Simulation summary

Calculations on W₂Co₃Pt₄ in No. 12 with TM yield a net magnetization of 0.4 μB/atom.
Calculations on the (100) surface of SrMgGe in Pnma (3.9 Å film) with r²SCAN yield a specific surface energy of 1.0 J/m2.
With MS0, we obtain for the (110) surface of TiVMoPt in F-43m (8.7 Å film) (remark: doubtful: it includes the strain energy of another functional's geometry) a specific surface energy of 2.5 J/m2.
Calculations on the neutral V_Si defect (site 2 of 5) in GeSi₈C₃ in No. 25 (periodic cell with 48 atoms) with r2SCAN+rVV10 yield a DOS within ~0.4 eV of E_F of 0.160 states/eV per atom.